First-principles data

Task: estimate the BEEF-vdW result for tetragonal Co4ZrTiSi4 (P4/mmm) (superlattice, 1/1 stacking).
Answer: volume per atom 13 A^3/atom

Q: What does r²SCAN give for LiCoIrSi (P3m1) (3 + 3 superlattice)?
A: The E_f is -0.5 eV atom⁻¹.